Computed values

Crystal	Symmetry	Case	Method	Remark	Calculated smallest direct gap [eV]
GaAlNP	Cm, no. 8	+1.6% biaxial strain in (001), no Poisson relaxation	PBEsol	doubtful: the gap is so narrow that the bands may be crossed or inverted	0.079